Computed values

Formula, Symmetry, Functional, Lowest principal lattice thermal conductivity at room temperature from the phonon Boltzmann equation with r2SCAN force constants [W/m·K], Fraction of the phonon thermal conductivity carried by interband tunneling at room temperature (r2SCAN BTE) [%], "Mean ratio of phonon line width to phonon frequency at room temperature (DFT-BTE, r2SCAN) [%]", Ratio of largest to smallest principal lattice thermal conductivity at room temperature from the phonon Boltzmann equation at the r²SCAN level, r2SCAN BTE mean free path Λ_50 at 50% thermal conductivity accumulation at room temperature [nm], Mean κ_lat at room temperature with no phonon–isotope scattering (r2SCAN phonon BTE) [W/m·K]
K2Te, Fm-3m, r²SCAN+rVV10, 2.88, 2, 2.1, 1.00, 25.6, 2.91
CeBaAs2, P6_3/mmc, r²SCAN+rVV10, 6.29, 2, 0.6, 1.18, 28.8, 7.11